Compound & Symmetry & Theory & Result \\
\hline
CrRh3Pt2 & Cm & PBEsol & mean distance from Rh to its 12 nearest neighbours 2.682 Å; mean distance from Pt to its 12 nearest neighbours 2.713 Å \\
CoRh$_2$Pd$_{12}$ & C2/m & r2SCAN & mean distance from Rh to its 12 nearest neighbours 2.718 Å; mean distance from Co to its 12 nearest neighbours 2.711 Å \\
Ru$_4$Ir$_3$RhCo$_2$ & C2 & PBEsol & mean distance from Rh to its 12 nearest neighbours 2.667 Å; mean distance from Ir to its 12 nearest neighbours 2.667 Å \\
V$_4$Co$_5$RhPt$_2$ & Cm & r2SCAN & mean distance from Rh to its 12 nearest neighbours 2.606 Å; mean distance from Co to its 12 nearest neighbours 2.577 Å \\
WCo4Rh4 & Cm & r2SCAN & mean distance from Rh to its 12 nearest neighbours 2.639 Å; mean distance from Co to its 12 nearest neighbours 2.629 Å \\
Mo$_4$RuRh$_7$Co$_4$ & Fmm2 & PBEsol & mean distance from Rh to its 12 nearest neighbours 2.648 Å \\
MoPd$_7$Rh & Fmm2 & r2SCAN & mean distance from Rh to its 12 nearest neighbours 2.735 Å \\
TaMoRuCoRh$_4$ & Amm2 & r2SCAN & mean distance from Rh to its 12 nearest neighbours 2.694 Å \\